Formula & Symmetry & System & expt. & Theory & Formation energy [eV per atom] \\
\hline
KScV3O5 & Pm & - & - & r²SCAN+U & -2.5 \\
Pb2NiOsO6 & P21/c & - & - & r²SCAN & -1.2 \\
Rb$_{2}$AgBiCl$_{6}$ (rubidium silver bismuth chloride) & I4/m & - & - & r²SCAN+rVV10 & -1.6 \\
AlP$_{3}$O$_{9}$ & P4$_{3}$2$_{1}$2 & spin polarization neglected & - & r²SCAN+rVV10 & -2.6 \\
CsCaSb (cesium calcium antimonide) & P6$_{3}$/mmc & - & - & r²SCAN+rVV10 & -0.8 \\
AsBrEu$_{2}$ & R-3m, No. 166 & - & - & GGA-PBE & -1.6 \\
AgInSnS$_{4}$ (silver indium tin sulfide) & I-4 & - & - & r²SCAN+rVV10 & -0.5 \\
CsBi$_{2}$CuS$_{4}$ (cesium bismuth copper sulfide) & P-3m1 & - & - & r²SCAN+rVV10 & -0.6 \\
CoMnFeO$_{4}$ (cobalt manganese iron oxide) & C2/c & - & - & r²SCAN+U & -1.7 \\
NaAgF6 & R-3 & - & - & r²SCAN & -1.4 \\
Sr2FeMoO6 & I4/m & - & - & r²SCAN & -2.6 \\
BeCO$_{3}$ & P2$_{1}$2$_{1}$2$_{1}$ & - & BeCO3 (phase not stated): formation enthalpy -1025.1 kJ/mol (298.15 K) & r²SCAN & -2.0 \\